OFR2 gives Nb₅Co₄Ru₂Pt (space group Imm2, #44) (remark: doubtful: it includes the strain energy of another functional's geometry) a mixing energy relative to Nb₅Ru₆Pt and Nb₅Co₆Pt in the Immm structure of -7.776 meV per atom.